Computed values

Formula, System, Theory, Saddle-point distance R(H···Cl) of the bond formed in the reaction [angstrom], Saddle-point distance R(In···O) of the bond formed in the reaction [angstrom], TS bond length of the scissile O-H bond [angstrom], TS bond length of the scissile In-Cl bond [angstrom]
α-cristobalite SiO2(101) surface with 4.9 single silanol groups/nm², "reaction O-H* + InCl3 → O-InCl2* + HCl (first ligand exchange), cell area 1.63 nm²", r²SCAN+rVV10, 1.37, 2.06, 1.50, 3.11